DFT results

When the complex formed by nitrogen substituting for oxygen and titanium substituting for hafnium (N(O)–Ti(Hf)) in monoclinic HfO₂ (P2₁/c) (charge +2, spin 1/2, on the O site with 3 Hf at a mean 2.08 Å, about C1 symmetry, nucleus: Hf with 6 O at 2.04 to 2.23 Å and 1 N at 2.34 Å, 2.34 Å from the atom with the most spin) is calculated with r2SCAN on HSE06 geometries (remark: hardly checked against measurements for such a metal; the isotropic part lacks core polarization), the ¹⁷⁷Hf isotropic hyperfine parameter a_iso is -13.1 MHz and the ¹⁷⁷Hf anisotropic hyperfine parameter b (A∥ = a + 2b) is -0.58 MHz.